Simulation summary

* amorphous In-Ga-Zn oxide (In:Ga:Zn = 1:2:1), Ga atom (bonded to 4 O; 3.53 Å from the defect) at an O vacancy holding one H (charge -1; as H on metal; the missing O was bonded to 2 In and 1 Ga; nearest metals Zn at 1.6 Å, Ga at 1.7 Å, In at 2.3 Å, In at 2.5 Å and In at 3.7 Å): DFT (r2SCAN) (remark: such values missed their lab check; a learned potential made the glass; metals trap two of the electrons, and in HSE06 such forms are almost never as stable as charge +1) ⁷¹Ga quadrupolar coupling constant C_Q 11.8 MHz, asymmetry parameter of the nuclear quadrupole interaction 0.79